DFT results

[HSE12s+SOC] Hf2Zr2N3 (space group C2/m), (110) surface, 9.2 Å film (remark: doubtful: it includes the strain energy of another functional's geometry): γ_surf = 2.5 J/m²
[HISS] (11-20)-oriented hexagonal SrPdAs surface (space group No. 194), 4.2 Å thick film (remark: doubtful: it includes the strain energy of another functional's geometry): γ_surf = 1.0 J/m²
[SCAN+rVV10] orthorhombic YSc6GaN8 (space group No. 25), As_N center (site 4 of 8), substituted fraction x = 1/16 (remark: doubtful: it includes the strain energy of another functional's geometry): substitution energy = 5.0 eV
[PBEsol] orthorhombic Ge9Si5 (space group No. 44), Al_Ge center (site 1 of 9), substituted fraction x = 1/18: lattice constant a = 3.949 angstrom, b-axis lattice constant = 3.948 angstrom, cell length c = 39.44 angstrom, avg. dopant–NN distance (4 neighbors) = 2.454 angstrom, change in average atomic volume = 0.463 %
[r2SCAN] Fe4ZnGa (space group C2/m), (110) surface, 7.0 Å film: work function = 4.7 eV
[PET-OMat-S (machine-learned potential)] tetragonal NbMoF6 (space group No. 123): volume per atom = 18 Å^3/atom
[r²SCAN50] cubic HgTe (space group No. 216): calculated largest eigenvalue gap in the neighborhood of the Fermi level = 1.193 eV, calculated E_LUMO − E_HOMO = 1.193 eV; vs experiment: band gap 0.0 eV (300 K)
[PET-OMat-S (machine-learned potential)] monoclinic In5GaAl4P6Sb4 (space group No. 8): enthalpy of formation = -0.2 eV per atom
[PET-OMAD-S (machine-learned potential)] AuAg12In2Sn (space group P4mm), neutral Au interstitial, 32-atom cell, from the pure elements: defect formation energy = 2.7 eV
[LDA] trigonal CaZnGe (space group No. 157), neutral Ca_Ge center (3-fold site), pure-element reservoirs, 27-atom supercell (remark: doubtful: it includes the strain energy of another functional's geometry): defect formation energy = 3.2 eV
[SevenNet-l3i5 (machine-learned potential)] monoclinic YScIn2N4 (space group No. 11): enthalpy of formation = -0.8 eV per atom
[r2SCAN] (100)-oriented orthorhombic In2AlSb3 surface (space group No. 59), 10.0 Å thick film (remark: doubtful: it includes the strain energy of another functional's geometry): γ_surf = 0.3 J/m²
[HSE06] Sc4ZnN3 (space group P63/mmc), Fe substituting for Zn, 16.7% Fe: M_tot per cell = 1.529 μ_B, maximum atom-resolved spin moment = 2.979 μ_B
[AK13] tetragonal In2PBi (space group No. 122), Sn_Bi center, substituted fraction x = 1/8 (remark: doubtful): M_tot per cell = 0.242 μ_B, maximum atom-resolved spin moment = 0.076 μ_B
[PBEsol] B4PAsSb2 (space group R3m), (11-20) surface, 5.2 Å film: work function = 5.2 eV
[SevenNet-l3i5 (machine-learned potential)] hexagonal Sc3ZnO (space group No. 176), N_O center, substituted fraction x = 1/6: substitution energy = 2.0 eV
[r2SCAN] hexagonal Nb2CN (space group No. 187), neutral V_C center (site 2 of 2), pure-element reservoirs, 48-atom supercell: defect formation energy = 0.8 eV
[vdW-DF-C09] LaZrNi2Ge2 (space group P-3m1): D(E) averaged from about 0.2 eV below to about 0.2 eV above EF = 0.604 states/eV per atom
[r²SCAN+rVV10] hexagonal ZnPbTi4N2 (space group No. 187), neutral V_Ti center (site 1 of 2), pure-element reservoirs, 32-atom supercell: defect formation energy = 3.5 eV
[PBEsol] monoclinic Ag2HgGeSe3Te (space group No. 8) (remark: without LO-TO splitting): highest optical phonon frequency at Γ = 255 cm-1
[PBEsol] In2AlN2As (space group Imm2), Ge substituting for In, 1 in 10: D(E) averaged from about 0.4 eV below to about 0.4 eV above EF = 0.111 states/eV per atom
[BEEF-vdW] CaSe2O5 (space group C2/c), (001) surface, 8.0 Å film (remark: doubtful: it includes the strain energy of another functional's geometry): γ_surf = 0.3 J/m²
[r2SCAN] (110)-oriented pyrite-type MgTe2 surface, 9.9 Å thick film: electron affinity = 3.9 eV
[LDA] monoclinic InGa5Se5S (space group No. 8), ultrathin sheet, 1L (remark: doubtful: it includes the strain energy of another functional's geometry): enthalpy of formation = -0.5 eV per atom